DFT results

Calculations on Sc on Hf's site next to Ta on Hf's site in monoclinic HfO2 (P21/c) (charge +1, spin 1/2, about C1 symmetry, nucleus: Hf with 7 O at 2.04 to 2.21 Å, 2.14 Å from the atom with the most spin) with PBEsol on HSE06 geometries (remark: the isotropic part lacks core polarization) yield an isotropic ¹⁷⁷Hf hyperfine coupling a of -13.1 MHz and an axial ¹⁷⁷Hf hyperfine coupling b (A∥ = a + 2b) of -0.40 MHz.